crystal, space group, case, theory, average volume per atom [Å³ per atom]
HfSSe, P3m1, +0.75% uniaxial strain along [1-100], LDA, 22.0